First-principles data

## Si-doped β-Ga2O3 (C2/m, 1.67% of Ga sites substituted, 6.3×10²⁰ cm⁻³), periodic array of neutral dopants, site beside 4 O, at the undoped r2SCAN lattice, no spin-orbit coupling
r2SCAN results
remark: not checked against measurements
number of free electrons per dopant atom: 1

## β-Ga2O3 (C2/m) with Ta on 4.17% of the Ga sites (1.6×10²¹ cm⁻³), periodic array of neutral dopants, site beside 6 O, at the undoped r2SCAN lattice, no spin-orbit coupling
TASK on r²SCAN geometries results
remark: not checked against measurements; one dopant per cell can't show mixed charge states; dopant states pin the Fermi level, so the carrier count is an estimate
number of free electrons per dopant atom: 0.74

## heavily doped InAs (F-43m) with 1.56% substitution of In by Sn ([Sn] = 2.8×10²⁰ cm⁻³), periodic array of neutral dopants, at the undoped r2SCAN+rVV10 lattice, no spin-orbit coupling
LAK on r²SCAN geometries results
remark: not checked against measurements
number of free electrons per dopant atom: 1

## ZnO (space group P6_3mc) doped with 8.8×10²⁰ cm⁻³ of Sb replacing 2.08% of the Zn atoms, periodic array of neutral dopants, at the undoped r2SCAN lattice, site symmetry 3m, no spin-orbit coupling
HSE06 on r²SCAN geometries results
remark: not checked against measurements; another form is close in energy, and other methods may prefer it; one dopant per cell can't show mixed charge states
number of free electrons per dopant atom: 1

## hexagonal ZnO (P63mc) with Ga substituting for 2.78% of the Zn atoms (1.2×10²¹ cm⁻³), periodic array of neutral dopants, at the undoped r2SCAN lattice, no spin-orbit coupling
r2SCAN results
remark: not checked against measurements
number of free electrons per dopant atom: 1

## heavily doped InP (F-43m) with 1.56% substitution of In by Si ([Si] = 3.1×10²⁰ cm⁻³), periodic array of neutral dopants, at the undoped r2SCAN+rVV10 lattice, no spin-orbit coupling
r2SCAN results
remark: not checked against measurements
number of free electrons per dopant atom: 1

## 3C-SiC crystal (F-43m) with 1.5×10²¹ phosphorus atoms per cubic centimeter incorporated on 3.12% of its silicon sites, periodic array of neutral dopants, at the undoped r2SCAN lattice, no spin-orbit coupling
r2SCAN results
remark: not checked against measurements
number of free electrons per dopant atom: 1

## SnO2 (P42/mnm) with Nb on 3.12% of the Sn sites (8.6×10²⁰ cm⁻³), periodic array of neutral dopants, at the undoped r2SCAN lattice, no spin-orbit coupling
LAK on r²SCAN geometries results
remark: not checked against measurements; one dopant per cell can't show mixed charge states; dopant states pin the Fermi level, so the carrier count is an estimate
number of free electrons per dopant atom: 0.30

## hexagonal ZnO (P63mc) with In substituting for 2.78% of the Zn atoms (1.2×10²¹ cm⁻³), periodic array of neutral dopants, at the undoped r2SCAN lattice, no spin-orbit coupling
HSE06 on r²SCAN geometries results
remark: not checked against measurements
number of free electrons per dopant atom: 1
calculated band gap E_g of the undoped host: 2.514 eV

## crystalline InGaZnO4 (R3m) at a substitutional Ti doping level of 3.1×10²¹/cm³ (Ga-site fraction 25%), crystal with Ga and Zn in separate layers, periodic array of neutral dopants, at the undoped r2SCAN lattice, no spin-orbit coupling
r2SCAN results
remark: not checked against measurements; one dopant per cell can't show mixed charge states; dopant states pin the Fermi level, so the carrier count is an estimate
number of free electrons per dopant atom: 0.52

## 7.6×10²⁰ cm⁻³ P-doped SiC (polytype 3C, F-43m, C-site dopant fraction 1.56%), periodic array of neutral dopants, at the undoped r2SCAN lattice, no spin-orbit coupling
r2SCAN results
remark: not checked against measurements
number of free electrons per dopant atom: 1

## Ti-doped β-Ga2O3 (C2/m, 4.17% of Ga sites substituted, 1.6×10²¹ cm⁻³), periodic array of neutral dopants, site beside 6 O, at the undoped r2SCAN lattice, site symmetry m, no spin-orbit coupling
LAK on r²SCAN geometries results
remark: not checked against measurements; one dopant per cell can't show mixed charge states; dopant states pin the Fermi level, so the carrier count is an estimate
number of free electrons per dopant atom: 0.02

## phosphorus-doped Si3Ge (space group P-4m2) at a dopant concentration of 1.5×10²¹ cm⁻³ (12.5% of the germanium sites), ordered alloy, periodic array of neutral dopants, at the undoped r2SCAN lattice, no spin-orbit coupling
HSE06 on r²SCAN geometries results
remark: not checked against measurements
number of free electrons per dopant atom: 1
calculated band gap E_g of the undoped host: 0.905 eV

## SnO2 (tetragonal, P42/mnm) with 3.12% Ta occupancy of the Sn site (8.6×10²⁰ cm⁻³), periodic array of neutral dopants, at the undoped r2SCAN lattice, no spin-orbit coupling
r2SCAN results
remark: not checked against measurements
number of free electrons per dopant atom: 1

## heavily As-doped Si3Ge (P-4m2) with 3.12% substitution on the Ge sublattice (3.8×10²⁰ cm⁻³), ordered alloy, periodic array of neutral dopants, at the undoped r2SCAN lattice, no spin-orbit coupling
r2SCAN results
remark: not checked against measurements
number of free electrons per dopant atom: 1

## hexagonal ZnO (P63mc) with Mo substituting for 6.25% of the Zn atoms (2.6×10²¹ cm⁻³), periodic array of neutral dopants, at the undoped r2SCAN lattice, no spin-orbit coupling
r2SCAN results
remark: not checked against measurements; one dopant per cell can't show mixed charge states
number of free electrons per dopant atom: 1

## antimony-doped 4H-SiC (P6_3mc) with [Sb_Si] = 7.6×10²⁰ cm⁻³ (1.56% of that sublattice), periodic array of neutral dopants, site beside 4 C (hexagonal), at the undoped r2SCAN lattice, site symmetry 3m, no spin-orbit coupling
TASK on r²SCAN geometries results
remark: not checked against measurements; another form is close in energy, and other methods may prefer it
number of free electrons per dopant atom: 1

## β-Ga2O3 (C2/m) with Sn on 2.5% of the Ga sites (9.5×10²⁰ cm⁻³), periodic array of neutral dopants, site beside 6 O, at the undoped r2SCAN lattice, no spin-orbit coupling
HSE06 on r²SCAN geometries results
remark: not checked against measurements
number of free electrons per dopant atom: 1
calculated band gap E_g of the undoped host: 4.151 eV

## ZnO (P63mc) with Mo on 2.08% of the Zn sites (8.8×10²⁰ cm⁻³), periodic array of neutral dopants, at the undoped r2SCAN lattice, no spin-orbit coupling
TASK on r²SCAN geometries results
remark: not checked against measurements; one dopant per cell can't show mixed charge states
number of free electrons per dopant atom: 2

## heavily Bi-doped Si3Ge (P-4m2) with 2.08% substitution on the Si sublattice (7.5×10²⁰ cm⁻³), ordered alloy, periodic array of neutral dopants, site beside 2 Si and 2 Ge, at the undoped r2SCAN lattice, site symmetry mm2, no spin-orbit coupling
HSE06 on r²SCAN geometries results
remark: not checked against measurements; another form is close in energy, and other methods may prefer it
number of free electrons per dopant atom: 1

## ZnO (P63mc) with Sc on 2.78% of the Zn sites (1.2×10²¹ cm⁻³), periodic array of neutral dopants, at the undoped r2SCAN lattice, no spin-orbit coupling
HSE06 on r²SCAN geometries results
remark: not checked against measurements
number of free electrons per dopant atom: 1
calculated band gap E_g of the undoped host: 2.514 eV

## crystalline InGaZnO4 (R3m) at a substitutional Ge doping level of 1.4×10²¹/cm³ (Zn-site fraction 11.1%), crystal with Ga and Zn in separate layers, periodic array of neutral dopants, at the undoped r2SCAN lattice, no spin-orbit coupling
TASK on r²SCAN geometries results
remark: not checked against measurements
number of free electrons per dopant atom: 2

## 3C-SiC crystal (F-43m) with 3.0×10²¹ antimony atoms per cubic centimeter incorporated on 6.25% of its silicon sites, periodic array of neutral dopants, at the undoped r2SCAN lattice, no spin-orbit coupling
TASK on r²SCAN geometries results
remark: not checked against measurements
number of free electrons per dopant atom: 1

## InGaZnO4 (R3m) with Zr on 4% of the Ga sites (4.9×10²⁰ cm⁻³), crystal with Ga and Zn in separate layers, periodic array of neutral dopants, at the undoped r2SCAN lattice, no spin-orbit coupling
LAK on r²SCAN geometries results
remark: not checked against measurements
number of free electrons per dopant atom: 1